Simulation summary

| crystal | symmetry | system | functional | remark | result |
|---|---|---|---|---|---|
| C10H12Cl2CuN4O2 | P-1 | neutral Cl vacancy, site 2i at 0.45 0.05 0.3, Cl-rich | r2SCAN+rVV10 | - | unrelaxed formation energy 2.32 eV; change of net moment 1 μB |
| Al$_3$PdTi$_6$ | P2$_1$/m, #11 | neutral Ti vacancy ($\mathrm{V_{Ti}}$), in the titanium-rich limit, 2e position at fractional coordinates 0.6, 0.25, 0.23 | r²SCAN | - | unrelaxed formation energy 2.16 eV; change of net moment 1.1 μB |
| In$_2$Y$_4$O | P2$_1$/m, #11 | neutral Y vacancy ($\mathrm{V_{Y}}$), yttrium-rich environment, lattice site 4f at (x, y, z) = (0.46, 0.5, 0.72) | r²SCAN | - | unrelaxed formation energy 3.09 eV; change of net moment -0.5 μB |
| Ruddlesden–Popper TiPrNaO$_4$ | - | neutral Ti vacancy ($\mathrm{V_{Ti}}$), Ti-rich | r²SCAN | - | unrelaxed formation energy 16.99 eV; change of net moment without 4f moments 2 μB |
| monoclinic WO$_3$ | P2$_1$/c, #14 | neutral O vacancy ($\mathrm{V_{O}}$), in the oxygen-rich limit, 4e position at fractional coordinates 0.21, 0.01, 1.0 | r²SCAN | - | unrelaxed formation energy 6.03 eV; change of net moment 0.0 μB |
| InSb$_2$Te$_4$ | R$\bar{3}$m, #166 | neutral Te vacancy ($\mathrm{V_{Te}}$), 6c position, (x, y, z) = (0, 0, 0.13), tellurium-rich environment | r2SCAN+rVV10 | - | unrelaxed formation energy 1.34 eV |
| Ag$_2$GeO$_3$ | P2$_1$2$_1$2$_1$, #19 | neutral Ge vacancy ($\mathrm{V_{Ge}}$), Ge-rich | r²SCAN | ends as Ag on Ge's site beside a vacancy of Ag | unrelaxed formation energy 10.25 eV; change of net moment 3.8 μB |
| tetragonal TiBaO$_3$ | P4mm, #99 | neutral Ti vacancy ($\mathrm{V_{Ti}}$), Ti-rich | r²SCAN | - | unrelaxed formation energy 17.02 eV; change of net moment 2 μB |
| Co$_2$HfSi$_2$ | I4/mmm, #139 | neutral Co vacancy ($\mathrm{V_{Co}}$), Co-rich | r²SCAN | - | unrelaxed formation energy 1.89 eV; change of net moment 0.0 μB |
| DySeO$_3$Cl | Pnma, #62 | neutral O vacancy ($\mathrm{V_{O}}$), 4c position, (x, y, z) = (0.25, 0.25, 0.82), oxygen-rich environment | r²SCAN | - | unrelaxed formation energy 3.50 eV; change of net moment without 4f moments 0.0 μB |
| ZnPtF6 | R-3 | neutral Pt vacancy, Pt-rich | r²SCAN | - | unrelaxed formation energy 11.76 eV; change of net moment 4 μB |
| pyrochlore Ti$_2$Lu$_2$O$_7$ | Fd$\bar{3}$m, #227 | neutral O vacancy ($\mathrm{V_{O}}$), Wyckoff position 48f (0.42, 0.12, 0.12), in the O-rich limit | r²SCAN | - | unrelaxed formation energy 6.18 eV; change of net moment 2 μB |
| AlZn$_2$CuSe$_4$ | I$\bar{4}$2m, #121 | neutral Zn vacancy ($\mathrm{V_{Zn}}$), Zn-rich | r²SCAN | - | unrelaxed formation energy 2.83 eV |
| InHg$_2$AgTe$_4$ | I$\bar{4}$2m, #121 | neutral Te vacancy ($\mathrm{V_{Te}}$), Te-rich | r2SCAN+rVV10 | - | unrelaxed formation energy 2.47 eV; change of net moment 0.0 μB |
| Sc$_5$YN$_6$ | C2/m, #12 | neutral N vacancy ($\mathrm{V_{N}}$), 4i site at (0.26, 0, 0.74), N-rich conditions | r²SCAN | - | unrelaxed formation energy 3.89 eV |
| Mo$_2$C | P$\bar{3}$1m, #162 | neutral C vacancy ($\mathrm{V_{C}}$), Wyckoff position 2d (1/3, 2/3, 0.5), C-rich conditions | r²SCAN | - | unrelaxed formation energy 0.87 eV; change of net moment 0.0 μB |
| Bi$_4$Ni$_2$Mg | Cmcm, #63 | neutral Bi vacancy ($\mathrm{V_{Bi}}$), Wyckoff position 8f (0, 0.44, 0.62), in the Bi-rich limit | r2SCAN+rVV10 | - | unrelaxed formation energy 1.71 eV; change of net moment 0.0 μB |
| VLiRb$_2$S$_4$ | Fddd, #70 | neutral Rb vacancy ($\mathrm{Vac_{Rb}}$), Rb-rich | r2SCAN+rVV10 | - | unrelaxed formation energy 4.45 eV |
| PdSr | Cmcm, #63 | neutral Sr vacancy ($\mathrm{V_{Sr}}$), Sr-rich | r²SCAN | - | unrelaxed formation energy 3.41 eV; change of net moment 0.0 μB |
| GaZnMg$_3$ | C2/m, #12 | neutral Zn vacancy ($\mathrm{V_{Zn}}$), Zn-rich | r²SCAN | - | unrelaxed formation energy 0.65 eV |
| ordered HgSe$_{0.8}$S$_{0.2}$ | R3m, #160 | neutral S vacancy ($\mathrm{V_{S}}$), S-rich | r2SCAN+rVV10 | ends as Hg on S's site beside a vacancy of Hg | unrelaxed formation energy 2.68 eV |
| Ni$_{12}$Tm$_2$P$_7$ | P$\bar{6}$, #174 | neutral Ni vacancy ($\mathrm{V_{Ni}}$), nickel-rich environment, crystallographic site 3k at (x, y, z) = (0.54, 0.12, 0.5) | r²SCAN | - | unrelaxed formation energy 0.64 eV; change of net moment without 4f moments 0.0 μB |
| ZrTi3N4 | Pm-3m | neutral Zr vacancy, Zr-rich | r²SCAN | - | unrelaxed formation energy 4.57 eV; change of net moment 0.0 μB |
| GdO$_2$ | C2/m, #12 | neutral O vacancy ($\mathrm{V_{O}}$), 4i site at (0.42, 0, 0.57), O-rich conditions | r²SCAN | - | unrelaxed formation energy 1.30 eV; change of net moment 0.0 μB |